Simulation summary

We ran r2SCAN+rVV10 on monolayer SnSe2 on NiTe2 and found that its unrelaxed interfacial cleavage energy is 0.362 J/m2, its interlayer distance is 3.01 Å, its work function Φ of the contact is 4.63 eV and its vacuum level shift on adding the 2D layer is 0.556 eV.
We ran r2SCAN+rVV10 on a Tl(0001) contact to ML MoTe₂ and found that its unrelaxed interfacial cleavage energy is 0.499 J/m2, its interlayer distance is 3.15 Å, its work function Φ of the contact is 3.59 eV and its vacuum level shift on adding the 2D layer is 0.518 eV.
When a Ti₃C₂Cl₂ contact to ML antimonene is calculated with r2SCAN+rVV10, the unrelaxed interfacial cleavage energy is 0.199 J/m2, the interlayer distance is 3.65 Å, the work function Φ of the contact is 4.52 eV and the vacuum level shift on adding the 2D layer is 0.0802 eV.
When a TiS₂ contact to ML WS₂ is calculated with r2SCAN+rVV10, the unrelaxed interfacial cleavage energy is 0.281 J/m2, the interlayer distance is 3.32 Å, the work function Φ of the contact is 5.95 eV and the vacuum level shift on adding the 2D layer is -0.219 eV.
When an Ag(110) contact to ML PtSe₂ is calculated with r2SCAN+rVV10, the unrelaxed interfacial cleavage energy is 0.900 J/m2, the interlayer distance is 2.40 Å, the work function Φ of the contact is 4.17 eV and the vacuum level shift on adding the 2D layer is 0.582 eV.
When a Pt(111) contact to ML PtTe₂ is calculated with r2SCAN+rVV10, the unrelaxed interfacial cleavage energy is 1.76 J/m2, the interlayer distance is 2.40 Å, the work function Φ of the contact is 5.90 eV and the vacuum level shift on adding the 2D layer is -1.16 eV.
When monolayer WSi2N4 on Ti(11-20) is calculated with r2SCAN+rVV10, the unrelaxed interfacial cleavage energy is 0.717 J/m2, the interlayer distance is 2.41 Å, the work function Φ of the contact is 3.33 eV and the vacuum level shift on adding the 2D layer is -0.355 eV.
When a PdTe₂ contact to ML antimonene is calculated with r2SCAN+rVV10, the unrelaxed interfacial cleavage energy is 0.446 J/m2, the interlayer distance is 2.74 Å, the work function Φ of the contact is 4.81 eV and the vacuum level shift on adding the 2D layer is -0.452 eV.